GGA-PBEsol run on trigonal Ta2N (P-3m1), randomly placed N vacancies, 9% of N sites, equivalent to 3.0 per 100 total lattice sites finished: density = 15.8 g/cm³, volume change from the perfect crystal with as many sites (uncertain by 0.5 points or more) = -0.7 %
r²SCAN run on amorphous In-Ga-Zn oxide (In:Ga:Zn = 5:1:6), In atom (bonded to 5 O; 3.98 Å from the defect) (the higher in coupling of 2 such) at an O vacancy holding two H (charge 0; as two H on metals; the missing O was bonded to 3 In; nearest metals In at 2.0 Å, In at 2.4 Å, In at 2.5 Å, In at 2.6 Å and In at 3.1 Å) (remark: such values missed their lab check, which had only other elements; a learned potential made the glass; includes a lasting rearrangement of the glass) finished: quadrupole coupling C_Q of ¹¹⁵In = 130 MHz, field-gradient asymmetry η = 0.28
PBEsol on HSE06 geometries run on α-quartz SiO2, C-on-Si substitution (CSi), charge +1, spin 1/2, about C1 symmetry, nucleus: Si with 4 O at 1.61 to 1.62 Å, 4.18 Å from the atom with the most spin finished: net spin on the atom (in its Voronoi cell) = 0.000 electrons
transition-state theory on ωB97M-V//r²SCAN+rVV10 run on Cl-covered m-HfO2(-111) (terminal: 2.3 nm⁻², bridging: 6.9 nm⁻²), butanethiol adsorbed, surface cell area 1.31 nm² (remark: not checked against measurements; includes the strain of a crowded layer) finished: Arrhenius activation energy of molecular desorption (250 °C) = 0.49 eV, log10 of the rate constant of molecular desorption in s⁻¹ (150 °C) = 11.1, log10 of the rate constant of molecular desorption in s⁻¹ (250 °C) = 12.2, log10 of the rate constant of molecular desorption in s⁻¹ (350 °C) = 12.9
ωB97M-V//PBE0-D3(BJ) run on the gas-phase reaction GaHI2 → GaI2 + H (remark: not checked against measurements) finished: bond dissociation enthalpy at 298 K = 299.9 kJ/mol, Gibbs energy of reaction at 298 K and 1 bar = 265 kJ/mol, Gibbs energy of reaction at 500 K and 1 bar = 241 kJ/mol, Gibbs energy of reaction at 700 K and 1 bar = 217 kJ/mol
a collision-limit estimate on r²SCAN-D4//PBE0-D3(BJ) run on gas-phase reaction HfCl3(OtBu) → HfCl2(OtBu) + Cl (remark: not checked against measurements) finished: log10 of an upper bound on the high-pressure rate constant in s⁻¹ (200 °C) = -38.8, log10 of an upper bound on the high-pressure rate constant in s⁻¹ (300 °C) = -29.0, log10 of an upper bound on the high-pressure rate constant in s⁻¹ (400 °C) = -22.1
r²SCAN+rVV10//rev-vdW-DF2 run on AlH(CH3)2I* fragmentation step giving AlH(CH3)I* + CH3* on a θ-CuAl2(001) slab terminated by Al (remark: this method puts whole depositions too far uphill) finished: reaction energy (each species adsorbed separately) = -0.22 eV
ωB97M-V/SMD//B3LYP-D4 with no outer waters and a literature proton hydration energy run on aqueous half-reaction [Fe(CN)6]³⁻ + e⁻ ⇌ [Fe(CN)6]⁴⁻, ligand, in any protonation state: cyanide (remark: this method missed its lab check; the method's mean absolute error on like measurements is 0.49 V; a species' energy may be somewhat high, as it was relaxed in another filling of its open shell) finished: standard reduction potential vs SHE = 0.02 V
r²SCAN run on 3C-SiC (F-43m), Br on C's site finished: distance from the Br atom to its nearest neighbour, Si (charge +3) = 2.31 Å, displacement of the Br atom from the lattice site (charge +3) = 0.00 Å
harmonic transition-state theory on r²SCAN+rVV10//rev-vdW-DF2 run on reaction Ti(N(CH3)2)2Cl2* + H* → Ti(N(CH3)2)Cl2* + HN(CH3)2* on Al-terminated γ-TiAl(110) (remark: the same calculation in rev-vdW-DF2 missed its lab check on barriers; the slab's lower magnetic state isn't used) finished: log10 of the forward rate constant in s⁻¹ (200 °C, per site at unit coverages) = -2.6, log10 of the forward rate constant in s⁻¹ (300 °C, per site at unit coverages) = 0.6, log10 of the forward rate constant in s⁻¹ (400 °C, per site at unit coverages) = 2.7, log10 of the backward rate constant in s⁻¹ (300 °C, per site at unit coverages) = 3.0
HSE run on bixbyite In2O3 (Ia-3), Li on In's site, charge -1, spin 1/2, on the In site with 6 O at a mean 2.19 Å, about C1 symmetry, nucleus: In with 6 O at 2.13 to 2.28 Å, 4.77 Å from the atom with the most spin (remark: this charge is never the stable one; the isotropic part lacks core polarization) finished: principal ¹¹⁵In hyperfine value (smallest in size) = -32.6 MHz, principal ¹¹⁵In hyperfine value (middle in size) = -37.0 MHz, principal ¹¹⁵In hyperfine value (largest in size) = -37.2 MHz
HSE06 on r²SCAN geometries run on underdense amorphous InGaZnO4 of density 5.24 g/cm³, O atom (neighbours Ga at 1.84 Å (which has 3 O), Ga at 1.88 Å (4 O), Zn at 2.06 Å (4 O); 2.85 Å from the defect) at an O vacancy (charge +1; the missing O was bonded to 1 Ga and 2 Zn; nearest metals Ga at 1.8 Å, Zn at 2.0 Å, Zn at 2.2 Å, Zn at 3.0 Å and Ga at 3.6 Å) (remark: a learned potential made the glass; this form is never the stable one in HSE06) finished: net s spin on the atom (in its PAW sphere) = 0.007 electrons, net p spin on the atom (in its PAW sphere) = 0.030 electrons